AuCu2 (P-3m1), (11-20) face, 4.1 Å film; EAM (force field); γ_surf 1.7 J m⁻²
TiIn (P4/mmm), (110) surface, 6.3 Å film; PBE (remark: doubtful: it includes the strain energy of another functional's geometry); γ_surf 1.2 J m⁻²
rock-salt cadmium oxide, (001) face, 20.9 Å film; MACE-MPA-0 (machine-learned potential); γ_surf 0.5 J m⁻²; vs expt.: CdO (Fm-3m): mean surface energy 0.5 J/m² (rough surface enthalpy from heat of dissolution of powder, heat of solution calorimetry)
trigonal Te (P3121), (0001) surface, 9.9 Å film; PBEsol (remark: doubtful: it includes the strain energy of another functional's geometry); γ_surf 0.4 J m⁻²
lautite (CuAsS) (Pnma), (100) face, 22.3 Å film; r²SCAN (remark: doubtful: it includes the strain energy of another functional's geometry); γ_surf 0.5 J m⁻²
NbFeCoSi (F-43m), (110) face, 4.1 Å film; LDA (remark: doubtful: it includes the strain energy of another functional's geometry); γ_surf 2.4 J m⁻²
titanium dioxide-II (Pbcn), (100) face, 6.9 Å film; PET-MAD-S 1.6+D3(BJ) (machine-learned potential); γ_surf 1.7 J m⁻²; vs expt.: TiO2 (rutile, P42/mnm): mean surface energy 2.2 J/m² (surface enthalpy)
GeSi2N4 (P21/m), (010) face, 7.5 Å film; PBE; γ_surf 2.4 J m⁻²
InAl2P3 (Imm2), (010) face, 5.9 Å film; PBEsol; γ_surf 1.0 J m⁻²
MgAl4 (C2/m), (001) face, 12.5 Å film; PBEsol; γ_surf 1.2 J m⁻²
GeSc2Se2Te2 (Imm2), (010) face, 8.5 Å film; PET-OMAD-S (machine-learned potential); γ_surf 0.3 J m⁻²
GeTe (germanium telluride) (Pnma), (001) face, 8.5 Å film; PET-OMat-S (machine-learned potential); γ_surf 0.1 J m⁻²